Calculated properties

* interstitial H near the interface of SiO2 on relaxed Si0.25Ge0.75(001), 0.4 Å into the Si0.25Ge0.75 from interface 1, bonded to 2 Si at charge +1, bonded to 1 Si at charge -1: HSE06 (remark: one site in one model; a metastable level; this method missed its lab check) defect transition level (+1/0) above EV of Si0.25Ge0.75 0.72 eV, trap level (+1/0) below EC of Si0.25Ge0.75 0.11 eV, Fermi level above the amorphous SiO2 VBM at which charge states +1 and 0 have equal formation energy 5.08 eV, (+1/0) charge transition level below the CBM of amorphous SiO2 2.39 eV
* 4H-SiC, phosphorus–nitrogen defect pair (P_Si–N_i), 4H structure, charge state +1, defect point group C1: HSE06 at r2SCAN's lattice bond length r(N–C) in the defect centre 1.359 angstrom, average P–C bond length over 3 bonds to the defect P 1.773 angstrom
* clean alpha-Al2O3 (1-102), ordered monolayer of the carboxylic acid C9H18O2 (R-COOH → RCOO* + H*, R = octyl, H* on a surface anion): optB88-vdW on rev-vdW-DF2 geometries (remark: not checked against measurements; a small difference, which magnifies errors) reaction energy per additional molecule as coverage goes from 2.74 to 4.11 nm⁻² (negative if favourable) -4.3 eV
* TaC (tantalum carbide) in Fm-3m, No. 225, isolated [110] wire in vacuum, 0.79 nm in diameter,, periodic Ta7C7 cell of 14 atoms, current parallel to the wire, at 300 K: r2SCAN (remark: not checked against measurements; magnetic here, unlike the bulk, perhaps spuriously; functionals differ widely on its moments; another spin state competes) conductance in the ballistic limit 3.00 G₀, Sharvin conductance per unit area 0.471 ×10¹⁵ S/m², Sharvin conductance per unit area relative to the bulk value 0.438, conductivity relative to bulk at the same constant relaxation time 0.166, relative contribution of the majority spin channel to the total ballistic conductance 67 %
* Si(110) slab with H atoms on the remaining surface sites, band of the antisymmetric Sn-Cl stretch of Cl bonded to Sn (2 modes per cell) at the reacting site after the step SnCl4(g) → SnCl3* + Cl* (at two bonded surface atoms (bare Si and bare Si)), 1.3 nm² per periodic cell: rev-vdW-DF2 (remark: the product may have lower forms) mean length of the bonds involved in the stretch 2.364 angstrom
* amorphous multicomponent oxide with In, Ga and Zn cations in a mole ratio of 2:3:1, O atom (bonded to 2 In and 1 Ga; 3.99 Å from the defect) at an O vacancy holding one H (charge -1; as H on metal; the missing O was bonded to 1 In, 2 Ga and 1 Zn; nearest metals Ga at 1.6 Å, Ga at 1.8 Å, Zn at 2.5 Å, In at 2.8 Å and Ga at 3.3 Å): LAK on r2SCAN geometries (remark: such values missed their lab check; a learned potential made the glass; metals trap two of the electrons, and in HSE06 such forms are almost never as stable as charge +1) nuclear quadrupole coupling constant C_Q of ¹⁷O -2.32 MHz
* adsorbed Bi cluster of size n = 4 on Al(111), no chemical reaction with the support: PBEsol (remark: the same calculation in r2SCAN+rVV10 missed its lab check) energy change on going from the flat-lying to the heaped or upright form 0.66 eV
* Ti2CN in I41/amd, No. 141, germanium diffusing by the vacancy mechanism, atomically ordered alloy, impurity substituting for titanium and paired with a vacant titanium site: RPBE on r2SCAN geometries (remark: not checked against measurements; activation energies built on it missed their lab check) migration barrier in all three dimensions 3.64 eV, energy of the highest solute–vacancy exchange transition state above the lowest-energy solute–vacancy pair 1.68 eV